Calculations on the CdZnTe2(112) surface (P-4m2, tetragonal) (terminated by Te over CdZn, from the bulk band edges) with r2SCAN+rVV10 yield an EA of 4.0 eV.